Task: estimate the DFT (r2SCAN) result for the barium strontium tantalum oxide Ba3SrTa2O9 (#164).
Answer: bulk elastic modulus 109 GPa

Q: What does DFT (r2SCAN) give for PrNbO4 (C2/c)?
A: The bulk elastic modulus is 110 GPa.

Q: What does DFT (r2SCAN) give for monoclinic zirconium oxide (#14)?
A: The bulk elastic modulus is 190 GPa.
In the lab, ZrO2 (P21/c) shows a bulk modulus of 210 GPa (ZrO2 type, 7-coordinated).

Task: estimate the r²SCAN+U result for the potassium copper oxide KCuO (#139).
Answer: bulk elastic modulus 36 GPa

Task: estimate the DFT (r2SCAN) result for GaCu2BSe4 (#82).
Answer: bulk elastic modulus 81 GPa

Q: What does DFT (r2SCAN) give for Ni4Al (I4/m)?
A: The bulk elastic modulus is 201 GPa.

Task: estimate the r²SCAN+rVV10 result for thallium(I) tetrafluoroborate (#62).
Answer: bulk elastic modulus 26 GPa
In experiments on it, the bulk modulus is 16.8 GPa.

Task: estimate the r²SCAN+rVV10 result for GaAgGe2Se6 (#9).
Answer: bulk elastic modulus 29 GPa

Q: What does DFT (r2SCAN) give for CuAl8Si7O28 (P1)?
A: The bulk elastic modulus is 133 GPa.

Q: What does r²SCAN+rVV10 give for La8Ge3Te4S (#166)?
A: The bulk elastic modulus is 61 GPa.

Q: What does DFT (r2SCAN) give for the La-Hg-Ga compound LaHgGa (#186)?
A: The bulk elastic modulus is 67 GPa.

Task: estimate the r²SCAN+rVV10 result for the yttrium nickel arsenide Y2Ni12As7 (#174).
Answer: bulk elastic modulus 165 GPa

Task: estimate the r²SCAN+rVV10 result for ordered Mg0.5Cd0.5Te (#115).
Answer: bulk elastic modulus 40 GPa

Q: What does DFT (r2SCAN) give for CdCu2SiTeSe3 (#8)?
A: The bulk elastic modulus is 63 GPa.

Q: What does DFT (r2SCAN) give for the platinum aluminum nitride PtAl35N36 (#156)?
A: The bulk elastic modulus is 209 GPa.

Task: estimate the DFT (r2SCAN) result for the magnesium cadmium zinc sulfide MgCdZn2S4 (#7).
Answer: bulk elastic modulus 68 GPa